Sc3Hf2Pb3 in P63/mcm, no. 193 by the Boltzmann equation for a metal (r²SCAN, scaled by Ziman's formula, with PBEsol's spin-orbit correction) → r2SCAN Ziman electron-phonon resistivity at 77 K, SOC-corrected where applicable 10.33 μΩ-cm
Y3Ni2Zn9 in Immm, no. 71 by r²SCAN+rVV10 → shear elastic modulus 36 GPa, Young's modulus (Y) 96 GPa
AgCuZrTe3(2 0 -1) surface in C2/m, no. 12 by r²SCAN+rVV10 → specific surface energy 0.3 J m⁻²
Sr3Ga2O6 in R-3, no. 148 by hybrid DFT (HSE06) → ΔHf -2.5 eV per atom